amorphous In-Ga-Zn-O (In:Ga:Zn = 1:4:1), Ga atom (bonded to 5 O; 3.06 Å from the defect) at an O vacancy (charge +2; the missing O was bonded to 1 In and 2 Ga; nearest metals Ga at 2.1 Å, Ga at 2.3 Å, Ga at 2.5 Å, In at 2.9 Å and Ga at 2.9 Å) | HSE06 on r2SCAN geometries (remark: such values missed their lab check; a learned potential made the glass) | ⁷¹Ga quadrupole coupling constant (C_Q) -17.1 MHz
wurtzite Al0.83Sc0.17N with Lu on 12.5% of the cation sites, stress-free, one quasi-random Al34Sc8Lu6N48 cell, single domain | r2SCAN+rVV10 (remark: this method missed its lab check) | piezoelectric tensor component d33 17.6 pm/V | piezoelectric tensor component d31 -6.7 pm/V | piezoelectric tensor component d15 -2.6 pm/V | clamped-film piezoelectric coefficient d33,f along c 10.04 pm/V
gas-phase reaction Pt(MeCp)Me3 + H2 → Pt(MeCp)HMe2 + CH4 | transition-state theory on ωB97M-V//PBE0-D3(BJ) (remark: not checked against measurements; oxidative addition wasn't searched) | common logarithm of the pseudo-unimolecular rate constant in s⁻¹ at 200 °C with the co-reactant at 100 Pa -16.9 | common logarithm of the pseudo-unimolecular rate constant in s⁻¹ at 300 °C with the co-reactant at 100 Pa -13.2 | common logarithm of the pseudo-unimolecular rate constant in s⁻¹ at 400 °C with the co-reactant at 100 Pa -10.7
the gas-phase dissociative ionization e⁻ + Si(vinyl)F → Si(vinyl) + F⁺ + 2 e⁻ | ωB97M-V//ωB97X-D3(BJ) (remark: not checked against measurements) | 0 K thermochemical limit for the reaction 23.77 eV
amorphous Ga2O3, Ga atom (bonded to 4 O at 1.83 to 1.87 Å) (the 2nd highest in coupling of 3 such), defect-free, quenched sample 4 | HSE06 on r2SCAN geometries (remark: such values missed their lab check; a learned potential made the glass) | ⁷¹Ga quadrupole coupling constant (C_Q) 13.8 MHz
bare β-Si3N4(0001), C atom (bonded to 3 H and Al) of intact adsorbed AlMe3, coverage 0.67 per nm² | PBEsol ΔSCF on r2SCAN+rVV10 geometries (remark: not checked against measurements; the surface is metastable, as it has a lower form; at best metastable, as a reacted form is lower) | C 1s core-level shift with respect to C bound to 3 H and Al in gaseous TMA 0.84 eV
aqueous-phase reaction of OH⁻ with SiH2(OH)-SiF3 (Si cluster model) that breaks the Si-Si bond, 3 further explicit waters, etchant at 1 mol/L, associative path | ωB97M-V/SMD//B3LYP-D4 (remark: this method missed its lab check) | ΔG‡ at 25 °C (maximum rise in G from the reactants or any prior minimum) 52.2 kJ mol⁻¹ | log10 of the pseudo-first-order Eyring rate constant per bond in s⁻¹ at 25 °C and 1 mol/L etchant 3.6
splitting of CH3CH* into co-products CH3* and CH* on the (10-15) face of ruthenium | optB88-vdW//rev-vdW-DF2 (remark: the same calculation in rev-vdW-DF2 missed its lab check) | activation barrier relative to the adsorbed reactant 0.96 eV
the gas-phase dissociation RhBr(CO)2⁺ → RhBr(CO) + CO⁺ | ωB97M-V//ωB97X-D3(BJ) (remark: not checked against measurements) | energy change on dissociation at 0 K 6.81 eV
amorphous In-Ga-Zn-O (In:Ga:Zn = 1:3:2), O atom (bonded to 2 Ga and 1 Zn at 1.85 to 1.94 Å) (the lower in coupling of 2 such), defect-free, quenched sample 1 | HSE06 on r2SCAN geometries (remark: such values missed their lab check; a learned potential made the glass) | ¹⁷O C_Q 5.69 MHz
amorphous indium zinc oxide with an atomic In:Zn ratio of 1:3, O atom (bonded to 1 In and 3 Zn; 2.96 Å from the defect) at an O vacancy holding one H (charge -1; as H on metal; the missing O was bonded to 1 In and 3 Zn; nearest metals Zn at 1.5 Å, Zn at 1.7 Å, Zn at 1.8 Å, Zn at 2.6 Å and Zn at 2.9 Å) | LAK on r2SCAN geometries (remark: such values missed their lab check; a learned potential made the glass; metals trap two of the electrons, and in HSE06 such forms are almost never as stable as charge +1; the sign means little, as η is near 1) | ¹⁷O C_Q -1.38 MHz
OH-terminated amorphous Al2O3 (7.2 OH nm⁻²), Br atom (bonded to Hf, and to Al of the surface) of intact adsorbed HfBr4, coverage 0.90 per nm² | r2SCAN on r2SCAN+rVV10 geometries (remark: one small patch, and a learned potential made the glass; the surface is metastable, as it has a lower form; a bond of the surface opens) | Bader atomic charge q(Br) in the electronic ground state -0.69 e | net Bader charge of the core-ionized bromine atom, core-hole charge included 0.04 e | Bader electrons gained by the adsorbate upon core-hole creation (overestimates the charge transfer) 0.15